Computed values

formula	space group	case	theory	energy relative to the unstrained structure [meV per atom]	half-trace of the in-plane stress tensor (compression negative) [GPa]
rhombohedral In₄NP₃	R3m	+3% biaxial strain in the (0001) plane, other dimensions held	PBEsol	20.11	4.428